Calculated properties

## clean HfN(100), recoil ejection of Hf from the surface, kick along the outward normal to the Hf atom, which has 5 Hf-N bonds to the surface and lies 0.14 Å below the highest atom, 0.82 nm² cell at 0 K
r²SCAN+rVV10 on r²SCAN geometries results
remark: not checked against measurements
single-point removal energy of neutral Hf with no geometry optimization: 9.90 eV

## β-Si3N4(10-10) (bare, then 2 N exchanged for 3 O, 0.8/nm²), recoil ejection of Si from the surface, kick along the outward normal to the Si atom, which has 3 Si-N and 1 Si-O bonds to the surface and lies 2.20 Å below the highest atom, 1.32 nm² cell at 0 K
RPBE on r²SCAN geometries results
remark: not checked against measurements
single-point removal energy of neutral Si with no geometry optimization: 15.32 eV

## (001) face of monoclinic HfO2, reconstructed while bare and then modified by replacing O with 2 Br at 0.9 per nm², recoil ejection of Br from the surface, kick along the outward normal to the Br atom, which has 3 Br-Hf bonds to the surface and lies 0.69 Å below the highest atom, 1.06 nm² cell at 0 K
RPBE on r²SCAN geometries results
remark: not checked against measurements
single-point removal energy of neutral Br with no geometry optimization: 4.79 eV

## Cl-modified Al(110) (4.4 Cl nm⁻² added to the bare surface), recoil ejection of Cl from the surface, kick along the outward normal to the Cl atom, which has 1 Cl-Al bond to the surface and is outermost, 0.90 nm² cell at 0 K
PBEsol on r²SCAN geometries results
remark: the same calculation in r2SCAN missed its lab check on differences between elements' cohesive energies
single-point removal energy of neutral Cl with no geometry optimization: 3.91 eV

## rearranged form of amorphous InGaZnO4 with OH, then modified (added HCl: 3.4 per nm²), recoil ejection of Cl from the surface, kick along the outward normal to the Cl atom, which has 1 Cl-Zn bond to the surface and is outermost, 1.16 nm² cell at 0 K
HSE06 on r²SCAN geometries results
remark: not checked against measurements; a learned potential made the glass
single-point removal energy of neutral Cl with no geometry optimization: 4.60 eV

## rearranged form of fluorinated wurtzite ZnO(10-10), with F, recoil ejection of O from the surface, kick 50° from the outward normal at a random open azimuth to the O atom, which has 3 O-Zn bonds to the surface and lies 1.73 Å below the highest atom, 1.34 nm² cell at 0 K
PBEsol on r²SCAN geometries results
remark: not checked against measurements
single-point removal energy of neutral O with no geometry optimization: 6.89 eV

## bare C54-TiSi2(001), recoil ejection of Si from the surface, kick along the outward normal to the Si atom, which has 4 Si-Ti and 3 Si-Si bonds to the surface and is outermost, 1.57 nm² cell at 0 K
PBEsol on r²SCAN geometries results
remark: not checked against measurements
single-point removal energy of neutral Si with no geometry optimization: 6.12 eV

## N-modified Mo(100) (7.6 N nm⁻² added to the bare surface), recoil ejection of N from the surface, kick along the outward normal to the N atom, which has 4 N-Mo bonds to the surface and lies 0.03 Å below the highest atom, 0.79 nm² cell at 0 K
r²SCAN+rVV10 on r²SCAN geometries results
remark: the same calculation in r2SCAN missed its lab check on differences between elements' cohesive energies
single-point removal energy of neutral N with no geometry optimization: 7.21 eV

## bare tetragonal W2N(001), of the β-Mo2N type, recoil ejection of N from the surface, kick along the outward normal to the N atom, which has 5 N-W bonds to the surface and is outermost, 1.46 nm² cell at 0 K
RPBE on r²SCAN geometries results
remark: not checked against measurements
single-point removal energy of neutral N with no geometry optimization: 7.86 eV

## H-covered Si(110) (one H on each first-layer Si) after incorporating 3.2 HCl units per nm² of surface, recoil ejection of Cl from the surface, kick along the outward normal to the Cl atom, which has 1 Cl-Si bond to the surface and is outermost, 1.25 nm² cell at 0 K
r²SCAN+rVV10 on r²SCAN geometries results
remark: the same calculation in r2SCAN missed its lab check on differences between elements' cohesive energies
single-point removal energy of neutral Cl with no geometry optimization: 4.58 eV

## clean Ge(100)-p(2×2) (buckled dimers) + 6.3 HCl/nm², recoil ejection of Cl from the surface, kick along the outward normal to the Cl atom, which has 1 Cl-Ge bond to the surface and is outermost, 1.28 nm² cell at 0 K
r2SCAN results
remark: this method missed its lab check on differences between elements' cohesive energies
single-point removal energy of neutral Cl with no geometry optimization: 3.79 eV

## α-quartz SiO2(0001), initially bare and closed by siloxane bridges, with 7.0 HCl per nm² added, recoil ejection of HCl from the surface, kick along the outward normal to the group HCl as a whole, which has no covalent bonds to the surface and whose Cl is outermost, 1.44 nm² cell at 0 K
r²SCAN+rVV10 on r²SCAN geometries results
remark: not checked against measurements
energy to remove a neutral HCl fragment to infinity without any relaxation: 0.35 eV

## F-dosed single-layer MoS2, 2.9 F per nm², recoil ejection of S2MoF3 from the surface, kick along the outward normal to the group S2MoF3 as a whole, which has 2 S-Mo bonds to the surface and whose S lies 3.93 Å below the highest atom, 1.40 nm² cell at 0 K
HSE06 on r²SCAN geometries results
remark: not checked against measurements
energy to remove a neutral S2MoF3 fragment to infinity without any relaxation: 2.74 eV

## reconstructed a-Al2O3 surface with OH, recoil ejection of Al(OH) from the surface, kick along the outward normal to the group Al(OH) as a whole, which has 3 Al-O bonds to the surface and whose Al lies 1.63 Å below the highest atom, 1.11 nm² cell at 0 K
PBEsol on r²SCAN geometries results
remark: not checked against measurements; a learned potential made the glass
energy to remove a neutral Al(OH) fragment to infinity without any relaxation: 11.48 eV

## reconstructed adsorbate-free β-Ga2O3(010), recoil ejection of Ga from the surface, kick along the outward normal to the Ga atom, which has 4 Ga-O bonds to the surface and lies 0.29 Å below the highest atom, 1.37 nm² cell at 0 K
HSE06 on r²SCAN geometries results
remark: not checked against measurements
single-point removal energy of neutral Ga with no geometry optimization: 11.26 eV

## dimerized Si0.5Ge0.5(100) (2×1) precovered with one H per dimer atom and loaded with an additional 2.4 HF per nm², recoil ejection of F from the surface, kick along the outward normal to the F atom, which has 1 F-Si bond to the surface and is outermost, 1.22 nm² cell at 0 K
r²SCAN+rVV10 on r²SCAN geometries results
remark: not checked against measurements
single-point removal energy of neutral F with no geometry optimization: 6.74 eV

## Ir(111), with a quarter layer of O in fcc hollows (2×2), recoil ejection of IrO from the surface, kick along the outward normal to the group IrO as a whole with ligands that it shared with its neighbours, which has 9 Ir-Ir and 2 O-Ir bonds to the surface and whose Ir lies 1.22 Å below the highest atom, 1.02 nm² cell at 0 K
PBEsol on r²SCAN geometries results
remark: the same calculation in r2SCAN missed its lab check on differences between elements' cohesive energies
energy to remove a neutral IrO fragment to infinity without any relaxation: 11.20 eV

## fluorinated bixbyite Y2O3(111), with 9.3 F per nm², recoil ejection of O from the surface, kick along the outward normal to the O atom, which has 3 O-Y bonds to the surface and lies 0.35 Å below the highest atom, 1.94 nm² cell at 0 K
RPBE on r²SCAN geometries results
remark: not checked against measurements
single-point removal energy of neutral O with no geometry optimization: 9.37 eV

## F-modified W(110) (4.7 F nm⁻² added to the bare surface), recoil ejection of WF2 from the surface, kick along the outward normal to the group WF2 as a whole with ligands that it shared with its neighbours, which has 10 W-W and 3 F-W bonds to the surface and whose W lies 1.52 Å below the highest atom, 0.85 nm² cell at 0 K
r²SCAN+rVV10 on r²SCAN geometries results
remark: the same calculation in r2SCAN missed its lab check on differences between elements' cohesive energies
energy to remove a neutral WF2 fragment to infinity without any relaxation: 13.54 eV

## bare RuAl(110), recoil ejection of Ru from the surface, kick along the outward normal to the Ru atom, which has 4 Ru-Ru and 6 Ru-Al bonds to the surface and is outermost, 1.00 nm² cell at 0 K
PBEsol on r²SCAN geometries results
remark: not checked against measurements
single-point removal energy of neutral Ru with no geometry optimization: 8.58 eV

## MgO(100), initially bare, with O swapped for 2 Cl at 5.7 nm⁻², recoil ejection of MgCl from the surface, kick along the outward normal to the group MgCl as a whole with ligands that it shared with its neighbours, which has 5 Mg-Cl and 1 Cl-Mg bonds to the surface and whose Mg lies 1.42 Å below the highest atom, 1.41 nm² cell at 0 K
HSE06 on r²SCAN geometries results
remark: not checked against measurements
energy to remove a neutral MgCl fragment to infinity without any relaxation: 7.68 eV

## initially bare TiN(100), then modified (N replaced by 3 F: 2.8 per nm²), recoil ejection of Ti from the surface, kick along the outward normal to the Ti atom, which has 1 Ti-N and 4 Ti-F bonds to the surface and lies 0.20 Å below the highest atom, 0.71 nm² cell at 0 K
r2SCAN results
remark: not checked against measurements; the free atom's calculated spin isn't the real one's
single-point removal energy of neutral Ti with no geometry optimization: 10.69 eV

## O-modified Ru(0001) (5.3 O nm⁻² added to the bare surface), recoil ejection of Ru from the surface, kick along the outward normal to the Ru atom, which has 9 Ru-Ru and 2 Ru-O bonds to the surface and lies 1.21 Å below the highest atom, 0.76 nm² cell at 0 K
r2SCAN results
remark: this method missed its lab check on differences between elements' cohesive energies
single-point removal energy of neutral Ru with no geometry optimization: 8.72 eV

## clean GaAs(110), recoil ejection of Ga from the surface, kick along the outward normal to the Ga atom, which has 3 Ga-As bonds to the surface and lies 0.66 Å below the highest atom, 1.35 nm² cell at 0 K
PBEsol on r²SCAN geometries results
remark: not checked against measurements
single-point removal energy of neutral Ga with no geometry optimization: 5.97 eV